Computed values

We ran MACE-MPA-0+D3(BJ) (machine-learned potential) on ScY3Ga2N6 (scandium yttrium gallium nitride) (P3m1) (on the lattice of ScIn3Ga2N6) (remark: without LO-TO splitting) and found that its ω_max(Γ) is 682 cm^-1.

We ran r2SCAN on LiCuInAlTe4 (I-4) (remark: without LO-TO splitting) and found that its ω_max(Γ) is 357 cm^-1.